DFT results

PET-OMat-S (machine-learned potential) predicts that LaAl2Si2 (space group Fmmm) has a mean atomic volume of 19.6 A^3/atom.
PBEsol predicts that the (001) surface of Ta6W5Al (space group Immm) (20.5 Å film) has an E_vac − E_F of 5.01 eV.
r²SCAN+SOC gives germanium on the phosphorus site (site 3 of 3) in In5GaP3As3 (space group Pmm2) (1 out of 6) (remark: doubtful: it includes the strain energy of another functional's geometry) an energy of substitution of 1.46 eV.
PBEsol gives ZrPd2O6 (space group P-31m) a lowest zone-center optical phonon frequency (negative if imaginary) of 193.9 cm-1.
PET-OMAD-S (machine-learned potential) gives the (110) surface of Mg2Sc2Cu (space group I4/mmm) (4.6 Å film) a surface energy of 1.02 J/m^2.
r²SCAN+D3(BJ) gives a neutral sulfur monovacancy (site 1 of 8) in a sheet of ordered Hf0.25Zr0.5Ti0.25S2 (36-atom supercell, elemental reference states) (remark: doubtful: it includes the strain energy of another functional's geometry) a formation energy of 3.21 eV.
r²SCAN+rVV10 gives the (100) surface of Sr2NiO3Cl (space group P4/nmm) (3.8 Å film) (remark: doubtful) an E_vac − E_F of 5.33 eV.
vdW-DF predicts that a neutral selenium monovacancy (site 2 of 2) in PdNi3Se6 (space group R3) (30 atoms per supercell) has a N(E) within ~0.4 eV of E_F of 0.633 states/eV per atom.
LDA gives the (110) surface of TiNiAl2 (space group P4/mmm) (8.0 Å film) an E_vac − E_F of 4.58 eV.
r²SCAN+D3(BJ) predicts that a two-dimensional (2D) nanosheet of Cu2SnBr6 (space group R-3) (2-layer slab) has a valence band maximum below the vacuum level of 5.97 eV.
r2SCAN predicts that neutral argon at an interstitial site in SrPtPoO6 (space group P312) (27 atoms per supercell) has a greatest distance moved by any host atom of 0.327 Å.
PBEsol predicts that the (11-20) surface of Rb2LiAlF6 (space group P-3m1) (11.7 Å thin film) has a surface energy of 0.28 J/m^2.